Task: estimate the EOM-CCSD result for rock-salt MgO.
Answer: mean photon energy of the F-centre absorption band by equation-of-motion CCSD 5.76 eV, F-centre transition energy (lowest band component, EOM-CCSD) 5.76 eV and splitting of the F-center band components at the EOM-CCSD level 0.00 eV